Calculations on Cs3VCl6 (P21/c) with r2SCAN+U+rVV10 shifted to the HSE06 gap yield a refractive index extrapolated to infinite wavelength of 1.66, an optical permittivity ε_opt of 2.77, a n at 589 nm of 1.69, an optical anisotropy Δn in the long-wavelength limit of 0.006, a birefringence value (Δn) at λ = 589 nm of 0.008 and an Abbe no. of 34.

Calculations on Nd₂AlVO₆ (P2₁/c) with r2SCAN+U shifted to the HSE06 gap yield a refractive index extrapolated to infinite wavelength of 2.04, an optical permittivity ε_opt of 4.17, a n at 589 nm of 2.08, an optical anisotropy Δn in the long-wavelength limit of 0.087, a birefringence value (Δn) at λ = 589 nm of 0.096 and an Abbe no. of 40.

With r2SCAN+U shifted to the HSE06 gap, we obtain for CrHfSnO₆ (P3̄1c) a refractive index extrapolated to infinite wavelength of 2.33, an optical permittivity ε_opt of 5.44, a n at 589 nm of 2.89, an optical anisotropy Δn in the long-wavelength limit of 0.010, a birefringence value (Δn) at λ = 589 nm of 0.290 and a photon energy hν at the 1 per micron onset of direct absorption of 2.17 eV.

With r2SCAN+rVV10 shifted to the HSE06 gap, we obtain for C₁₂H₁₆O₂ (P2₁/c) a refractive index extrapolated to infinite wavelength of 1.65, an optical permittivity ε_opt of 2.72, a n at 589 nm of 1.67, an optical anisotropy Δn in the long-wavelength limit of 0.098, a birefringence value (Δn) at λ = 589 nm of 0.104 and an Abbe no. of 60.

Calculations on C15H10N4O2 (P-1) with r2SCAN+rVV10 shifted to the HSE06 gap yield a refractive index extrapolated to infinite wavelength of 1.86, an optical permittivity ε_opt of 3.47, a n at 589 nm of 1.93, an optical anisotropy Δn in the long-wavelength limit of 0.450, a birefringence value (Δn) at λ = 589 nm of 0.512 and an Abbe no. of 17.

With r2SCAN shifted to the HSE06 gap, we obtain for Ca6Rh5O15 (R32) a refractive index extrapolated to infinite wavelength of 2.73, an optical permittivity ε_opt of 7.43, an optical anisotropy Δn in the long-wavelength limit of 1.213, a birefringence value (Δn) at λ = 589 nm of 0.795, a photon energy hν at the 1 per micron onset of direct absorption of 1.49 eV and a calculated E_onset − Eg of 0.04 eV.

With r2SCAN shifted to the HSE06 gap, we obtain for BaBiF₆ (R3̄m) a refractive index extrapolated to infinite wavelength of 1.87, an optical permittivity ε_opt of 3.49, a n at 589 nm of 1.31, an optical anisotropy Δn in the long-wavelength limit of 0.384, a birefringence value (Δn) at λ = 589 nm of 0.797 and a photon energy hν at the 1 per micron onset of direct absorption of 1.59 eV.

With r2SCAN+rVV10 shifted to the HSE06 gap, we obtain for TiF₄ (P2₁/c) a refractive index extrapolated to infinite wavelength of 1.64, an optical permittivity ε_opt of 2.68, a n at 589 nm of 1.66, an optical anisotropy Δn in the long-wavelength limit of 0.053, a birefringence value (Δn) at λ = 589 nm of 0.055 and an Abbe no. of 46.

With r2SCAN+U shifted to the HSE06 gap, we obtain for RbInUCl₆ (P3̄1c) a refractive index extrapolated to infinite wavelength of 1.70, an optical permittivity ε_opt of 2.90, a n at 589 nm of 1.74, an optical anisotropy Δn in the long-wavelength limit of 0.055, a birefringence value (Δn) at λ = 589 nm of 0.066 and an Abbe no. of 23.

With r2SCAN+rVV10 shifted to the HSE06 gap, we obtain for C20H32O2Si4 (P-1) a refractive index extrapolated to infinite wavelength of 1.68, an optical permittivity ε_opt of 2.81, a n at 589 nm of 1.71, an optical anisotropy Δn in the long-wavelength limit of 0.203, a birefringence value (Δn) at λ = 589 nm of 0.231 and an Abbe no. of 30.

With r2SCAN shifted to the HSE06 gap, we obtain for Cs3ClF6 (Immm) a refractive index extrapolated to infinite wavelength of 1.58, an optical permittivity ε_opt of 2.49, a n at 589 nm of 1.60, an optical anisotropy Δn in the long-wavelength limit of 0.180, a birefringence value (Δn) at λ = 589 nm of 0.195 and an Abbe no. of 42.

With r2SCAN shifted to the HSE06 gap, we obtain for NdScNpO₆ (P3̄1c) a refractive index extrapolated to infinite wavelength of 2.03, an optical permittivity ε_opt of 4.13, a n at 589 nm of 2.08, an optical anisotropy Δn in the long-wavelength limit of 0.134, a birefringence value (Δn) at λ = 589 nm of 0.147 and an Abbe no. of 30.

Calculations on LaBi2O4At (P4/mmm) with r2SCAN shifted to the HSE06 gap yield a refractive index extrapolated to infinite wavelength of 2.57, an optical permittivity ε_opt of 6.62, a n at 589 nm of 2.76, an optical anisotropy Δn in the long-wavelength limit of 0.211, a birefringence value (Δn) at λ = 589 nm of 0.234 and a photon energy hν at the 1 per micron onset of direct absorption of 1.70 eV.

With r2SCAN+rVV10 shifted to the HSE06 gap, we obtain for CsLiMnTe₂ (I4̄m2) a refractive index extrapolated to infinite wavelength of 2.27, an optical permittivity ε_opt of 5.15, a n at 589 nm of 2.42, an optical anisotropy Δn in the long-wavelength limit of 0.080, a birefringence value (Δn) at λ = 589 nm of 0.121 and an Abbe no. of 10.

With r2SCAN shifted to the HSE06 gap with spin–orbit coupling, we obtain for PbCd2Cl6 (P-31m) a refractive index extrapolated to infinite wavelength of 1.95, an optical permittivity ε_opt of 3.80, a n at 589 nm of 2.01, an optical anisotropy Δn in the long-wavelength limit of 0.012, a birefringence value (Δn) at λ = 589 nm of 0.012 and an Abbe no. of 20.

With r2SCAN+rVV10 shifted to the HSE06 gap, we obtain for Tl₃CeBr₂Cl₆ (P2/m) a refractive index extrapolated to infinite wavelength of 2.17, an optical permittivity ε_opt of 4.69, a n at 589 nm of 2.27, an optical anisotropy Δn in the long-wavelength limit of 0.370, a birefringence value (Δn) at λ = 589 nm of 0.440 and a photon energy hν at the 1 per micron onset of direct absorption of 1.21 eV.

Calculations on Ag₄SBr₂ (P2₁/m) with r2SCAN+rVV10 shifted to the HSE06 gap yield a refractive index extrapolated to infinite wavelength of 2.44, an optical permittivity ε_opt of 5.97, a n at 589 nm of 2.75, an optical anisotropy Δn in the long-wavelength limit of 0.156, a birefringence value (Δn) at λ = 589 nm of 0.284 and a photon energy hν at the 1 per micron onset of direct absorption of 2.14 eV.

With r2SCAN shifted to the HSE06 gap, we obtain for BaAl₄S₇ (Pmn2₁) a refractive index extrapolated to infinite wavelength of 2.15, an optical permittivity ε_opt of 4.61, a n at 589 nm of 2.22, an optical anisotropy Δn in the long-wavelength limit of 0.018, a birefringence value (Δn) at λ = 589 nm of 0.020 and an Abbe no. of 24.

With r2SCAN+U+rVV10 shifted to the HSE06 gap, we obtain for TlBiCo₂Cl₈ (R3̄) a refractive index extrapolated to infinite wavelength of 1.97, an optical permittivity ε_opt of 3.88, a n at 589 nm of 2.03, an optical anisotropy Δn in the long-wavelength limit of 0.020, a birefringence value (Δn) at λ = 589 nm of 0.025 and an Abbe no. of 21.

Calculations on TlBi₃O₄I₂ (Amm2) with r2SCAN shifted to the HSE06 gap with spin–orbit coupling yield a refractive index extrapolated to infinite wavelength of 2.57, an optical permittivity ε_opt of 6.61, a n at 589 nm of 2.96, an optical anisotropy Δn in the long-wavelength limit of 0.200, a birefringence value (Δn) at λ = 589 nm of 0.418 and a photon energy hν at the 1 per micron onset of direct absorption of 2.13 eV.

Calculations on Na₂Tl₃I₃Br₂ (I4/mmm) with r2SCAN+rVV10 shifted to the HSE06 gap yield a refractive index extrapolated to infinite wavelength of 2.09, an optical permittivity ε_opt of 4.36, a n at 589 nm of 2.22, an optical anisotropy Δn in the long-wavelength limit of 0.058, a birefringence value (Δn) at λ = 589 nm of 0.094 and an Abbe no. of 11.

With r2SCAN+rVV10 shifted to the HSE06 gap, we obtain for Na₄P₂Se₆ (Cmce) a refractive index extrapolated to infinite wavelength of 2.28, an optical permittivity ε_opt of 5.19, a n at 589 nm of 2.43, an optical anisotropy Δn in the long-wavelength limit of 0.139, a birefringence value (Δn) at λ = 589 nm of 0.167 and an Abbe no. of 11.

With r2SCAN+U shifted to the HSE06 gap, we obtain for NaLiMnCl6 (P312) a refractive index extrapolated to infinite wavelength of 2.01, an optical permittivity ε_opt of 4.02, a n at 589 nm of 2.30, an optical anisotropy Δn in the long-wavelength limit of 0.055, a birefringence value (Δn) at λ = 589 nm of 0.144 and a photon energy hν at the 1 per micron onset of direct absorption of 2.29 eV.

With r2SCAN shifted to the HSE06 gap, we obtain for K₃HF₂ (Immm) a refractive index extrapolated to infinite wavelength of 1.46, an optical permittivity ε_opt of 2.14, a n at 589 nm of 1.48, an optical anisotropy Δn in the long-wavelength limit of 0.001, a birefringence value (Δn) at λ = 589 nm of 0.001 and an Abbe no. of 40.

With r2SCAN+rVV10 shifted to the HSE06 gap, we obtain for RbCeTe₂ (R3̄m) a refractive index extrapolated to infinite wavelength of 2.26, an optical permittivity ε_opt of 5.09, a n at 589 nm of 2.39, an optical anisotropy Δn in the long-wavelength limit of 0.124, a birefringence value (Δn) at λ = 589 nm of 0.169 and a photon energy hν at the 1 per micron onset of direct absorption of 3.18 eV.

With r2SCAN+rVV10 shifted to the HSE06 gap, we obtain for C₂₀H₁₃BrO₅ (P1̄) a refractive index extrapolated to infinite wavelength of 1.89, an optical permittivity ε_opt of 3.59, a n at 589 nm of 2.01, an optical anisotropy Δn in the long-wavelength limit of 0.559, a birefringence value (Δn) at λ = 589 nm of 0.715 and a photon energy hν at the 1 per micron onset of direct absorption of 2.33 eV.

With r2SCAN shifted to the HSE06 gap, we obtain for Ba₇Rh(BO₃)₆ (R3̄) a refractive index extrapolated to infinite wavelength of 1.88, an optical permittivity ε_opt of 3.52, a n at 589 nm of 2.25, an optical anisotropy Δn in the long-wavelength limit of 0.103, a birefringence value (Δn) at λ = 589 nm of 0.843 and a photon energy hν at the 1 per micron onset of direct absorption of 2.01 eV.

With r2SCAN+rVV10 shifted to the HSE06 gap, we obtain for Rb₃YSc₂Se₆ (C2/m) a refractive index extrapolated to infinite wavelength of 2.34, an optical permittivity ε_opt of 5.48, a n at 589 nm of 2.52, an optical anisotropy Δn in the long-wavelength limit of 0.132, a birefringence value (Δn) at λ = 589 nm of 0.198 and a photon energy hν at the 1 per micron onset of direct absorption of 3.20 eV.

Calculations on α-Bi₂B₈O₁₅ with r2SCAN shifted to the HSE06 gap yield a refractive index extrapolated to infinite wavelength of 1.71, an optical permittivity ε_opt of 2.94, a n at 589 nm of 1.74, an optical anisotropy Δn in the long-wavelength limit of 0.076, a birefringence value (Δn) at λ = 589 nm of 0.080 and an Abbe no. of 44.

Calculations on Ag₂SbPS₄ (Cm) with r2SCAN shifted to the HSE06 gap yield a refractive index extrapolated to infinite wavelength of 2.83, an optical permittivity ε_opt of 8.01, a n at 589 nm of 3.37, an optical anisotropy Δn in the long-wavelength limit of 0.341, a birefringence value (Δn) at λ = 589 nm of 0.628 and a photon energy hν at the 1 per micron onset of direct absorption of 2.06 eV.

With r2SCAN shifted to the HSE06 gap, we obtain for La2TeF4 (R-3m) a refractive index extrapolated to infinite wavelength of 2.14, an optical permittivity ε_opt of 4.59, a n at 589 nm of 2.25, an optical anisotropy Δn in the long-wavelength limit of 0.056, a birefringence value (Δn) at λ = 589 nm of 0.053 and an Abbe no. of 14.

Calculations on MgGa₂H₂F₆ (P3̄m1) with r2SCAN+rVV10 shifted to the HSE06 gap yield a refractive index extrapolated to infinite wavelength of 1.42, an optical permittivity ε_opt of 2.01, a n at 589 nm of 1.43, an optical anisotropy Δn in the long-wavelength limit of 0.013, a birefringence value (Δn) at λ = 589 nm of 0.014 and an Abbe no. of 64.